First-principles data

| Compound | Symmetry | System | Theory | Remark | MLIP energy of adjacent coadsorbed CH4 fragments (MLIP-relaxed structures) [eV] |
|---|---|---|---|---|---|
| CaLaCrMoO6 | Pc, No. 7 | (010) surface | PET-MAD, on structures that it relaxed and DFT didn't | on (010), C next to Cr, H to O | 0.70 |
| FeAl | P4/mmm, No. 123 | (110) surface | PET-MAD, on structures that it relaxed and DFT didn't | on (110), C next to Al and Fe, H to Fe | -0.13 |
| Hf2ZnAl3 | R-3m, No. 166 | (10-11) surface | PET-MAD, on structures that it relaxed and DFT didn't | on the Hf side of (10−11), C next to Hf, H to Al and Hf | -0.94 |